{"compound": "Ga₂Mg₆Mn", "space_group": "P6̄2m", "system": "(101̄0) facet, t_film = 20.8 Å", "method": "PBEsol", "remark": "not the ground state", "density of electronic states g(E) within roughly 0.2 eV on either side of the Fermi level [states/eV per atom]": 0.630, "spin polarisation in the vicinity of the Fermi level [%]": -40.41, "highest spin moment of any atom [μ_B]": 3.403}